{"compound": "one W atom adsorbed on Cu(100) containing 25 at.% W in the topmost layer", "method": "RPBE", "remark": "not checked against measurements; the adatom is metastable, as it's lower once it enters or rearranges the surface; it may sink or react before it hops; the adatom is partly embedded, or the surface buckles under it; the added element's arrangement is assumed", "E_a for exchange with a surface atom [eV]": 0.220}
{"compound": "lone Co adatom on the Cu-alloyed Ta(110) surface, with Cu in 25% of top-layer sites", "method": "GGA-PBEsol", "remark": "not checked against measurements; may be too low, as the atom has already sunk at this saddle; the adatom is metastable, as it's lower once it enters or rearranges the surface; functionals disagree on its spin; the added element's arrangement is assumed", "E_a for exchange with a surface atom [eV]": 0.389}